First-principles data

- (110)-oriented AlRhFeHf surface (F4̄3m, no. 216), 6.5 Å thin film: SevenNet-l3i5 (machine-learned potential) surface energy 1.86 J/m2
- RhGeO₄ (Cmmm, no. 65): r²SCAN density of states within about 0.2 eV of the Fermi level 0.481 states/eV per atom
- Tl₂Zn₃Se₆ (R3, no. 146): PBEsol bulk modulus 42 GPa
- ordered ZrSe₀.₅Te₁.₅ (P3̄m1, no. 164), 2D slab, 1 layer thick: r²SCAN+D3(BJ) density of states within about 0.2 eV of the Fermi level 0.145 states/eV per atom